crystal & system & theory & remark & result \\
\hline
H interstitial near the Si(001) interface with HfO2 & 0.5 Å into the Si from interface 2, the lower (001) face of Si against HfO2, bonded to 1 O at charge +1, bonded to 2 Hf at charge -1 & hybrid DFT (HSE06) & one site in one model; this method missed its lab check & isotropic Si-29 hyperfine coupling constant of the atom with the largest spin density, charge state 0 -280.7 MHz \\
splitting of an acac ligand from adsorbed Cu(acac)2, giving adsorbed Cu(acac) and co-adsorbed acac, on the Al-terminated (001) surface of θ-CuAl2 precovered with 1.6 CH3CH(CH2)CH3 per square nanometre & 1.83 nm² cell, acac: acetylacetonate & rev-vdW-DF2 & this method missed its lab check on clean surfaces' barriers; the surface itself rearranges; counts from the reactant's rearranged layer; the clean surface's value is doubtful; it binds differently on the clean surface & E_TS(covered) − E_TS(clean), both relative to the gas phase -0.70 eV \\
amorphous 1:1:4 indium-gallium-zinc oxide & In atom (bonded to 6 O at 2.14 to 2.52 Å), defect-free, quenched sample 6 & LAK on r2SCAN geometries & such values missed their lab check, which had only other elements; a learned potential made the glass & ¹¹⁵In NMR quadrupolar coupling parameter C_Q 190 MHz \\
Mg2 cluster adsorbed on the bare theta-TaN(0001) surface with Ta termination & lowest flat-lying form & DFT-PBEsol & - & r_min(Mg-Mg) within the cluster 3.30 angstrom; distance to the nearest surface Ta atom 2.82 angstrom; Q_Bader of the cluster 1.88 e; net Hirshfeld spin moment of the cluster 0.0 μ_B; cluster adhesion energy referenced to the unrelaxed gas-phase cluster in its supported shape (positive means bound) 4.51 eV \\
amorphous hydrogenated silicon-rich nitride (SiN:H) with 13 atomic percent hydrogen (simulation cell Si52N56H16) & reaction Si-N + HBr → Si-Br + H-N of one molecule with one Si-N bond, at one 1.82 Å bond picked as typical, with the attacked Si bonded to 3 N and 1 Si, and the leaving N to 3 Si at angles of 104° and 113° to the bond & r2SCAN on r2SCAN+rVV10 geometries & the same calculation in r2SCAN+rVV10 missed its lab check on reaction energies; the glass is a bond-switching model; the molecule falls apart with no barrier; the attacked bond doesn't fully break & ΔE_rxn (vs. free molecule + empty glass, negative = favourable) 0.47 eV \\
an O vacancy with added 2 H near the interface of SiO2 on Si(001) (model 3) & 1.8 Å into the amorphous SiO2 from interface 1 & HISS & one site in one model; shallow levels aren't counted; its depth differs with its charge & charge state of lowest formation energy over the whole Si band gap 0.00 e \\
pristine TiN(100) & C atom (in C2H6Ga; bonded to 3 H and Ga; one of 2 alike) of the adsorbed product of the step GaMe3 → GaMe2* + Me*, coverage 0.86 per nm² & r2SCAN ΔSCF on r2SCAN+rVV10 geometries & its lab check passed, but had no case like this; the program warned about the relaxation's electronic state; the product may have lower forms & binding energy of the C 1s photoemission line (zero at the Fermi level, calibrated using one measured line) 284.08 eV \\
the gas-phase ligand exchange Rh(hfac)(CO)2 + Al(CH3)2Cl → RhCl(CO)2 + Al(hfac)(CH3)2 & hfac: hexafluoroacetylacetonate & PW6B95-D3(BJ)//ωB97X-D3(BJ) & not checked against measurements & molar reaction enthalpy Δ_rH at T = 298 K -4.9 kJ mol⁻¹ \\